Calculations on Na₂AlBO₄ in I4̄, tetragonal with PBEsol+D3 yield a calculated smallest direct gap of 4.946 eV. With DFT-HSE06, we obtain for H₈Mn₃P₂O₁₂ in P2₁/c, monoclinic (remark: not the ground state) an enthalpy of formation of -1.7 eV atom⁻¹. Calculations on Pb₃P₂Se₆ in P3̄, trigonal ([11̄00] axis strained uniaxially by +2%) with DFT-PBEsol yield a mean atomic volume of 28 Å3/atom. Calculations on H₆NiO₃F₃ in R3m, rhombohedral with HSE03 yield a net magnetization of 0.1 Bohr magnetons per atom.